α-cristobalite SiO2(101) with 4.9 single silanols per nm², band of the symmetric C-H stretch of CH3 bonded to C (one mode per cell) at the reacting site after the step O-SiMe3* + ZnEt2 → O-ZnEt* + SiMe3Et (earlier: SiMe3(NMe2) binds at O-H and loses NMe2 as HNMe2), 1.6 nm² cell; rev-vdW-DF2 (remark: such values missed their lab check in r2SCAN+rVV10; the product may have lower forms); harmonic frequency: 2928 cm⁻¹